Calculated properties

[DD-RSH-CAM] Al7BN8 (Cm), iron dopant on a boron site, atomically ordered alloy: shortest Fe–N separation, defect charge +1 = 1.94 angstrom, off-centre displacement of the Fe atom at charge +1 = 0.15 angstrom, shortest Fe–N separation, defect charge 0 = 1.98 angstrom, off-centre displacement of the Fe atom at charge 0 = 0.09 angstrom, shortest Fe–N separation, defect charge -1 = 2.08 angstrom, off-centre displacement of the Fe atom at charge -1 = 0.11 angstrom